DFT-r2SCAN run on PtHf₂₃N₁₂ (space group Pmm2) finished: density = 13.48 g/cm³, energy above competing phases = 160 meV/atom, cohesive energy = 7.09 eV/atom, states at Fermi level = 0.41 per eV per atom
DFT-r2SCAN run on KTlSbF5 (space group Cmcm) finished: density = 5.27 g/cm³, energy above competing phases = -11 meV/atom, cohesive energy = 3.78 eV/atom
DFT-r2SCAN run on V₆₄RhAl₃₁C₃₂ (space group P6̄m2) finished: density = 5.03 g/cm³, energy above competing phases = 10 meV/atom, cohesive energy = 5.74 eV/atom, states at Fermi level = 0.61 per eV per atom
DFT-r2SCAN run on CaAl₄ (space group I4/mmm) finished: density = 2.34 g/cm³, energy above competing phases = 0 meV/atom, cohesive energy = 3.51 eV/atom, states at Fermi level = 0.28 per eV per atom [measured: CaAl4 (phase not stated): density 2.33 g/cm³ (X-ray density)]
DFT-r2SCAN run on Cu₂MnTe₂ (space group F4̄3m) finished: density = 6.70 g/cm³, energy above competing phases = 37 meV/atom, cohesive energy = 3.36 eV/atom
DFT-r2SCAN run on Ca₃Cr₂O₇ (space group Cmc2₁) finished: density = 4.14 g/cm³, energy above competing phases = 25 meV/atom, cohesive energy = 5.53 eV/atom
r2SCAN+U run on Fe₈TaO₄(PO₄)₇ (space group P1) finished: density = 2.76 g/cm³, energy above competing phases = 59 meV/atom
DFT-r2SCAN run on hafnium digermanide (space group Cmcm) finished: density = 10.07 g/cm³, energy above competing phases = -20 meV/atom, cohesive energy = 5.19 eV/atom, states at Fermi level = 0.26 per eV per atom